Simulation summary

## BaCd3O4 [No. 221]
PBE+D3 results
remark: doubtful: the cell and its end members may not have kept one structure
enthalpy of mixing ΔH_mix from the Fm-3m end members CdO and BaO: 189.4 meV/atom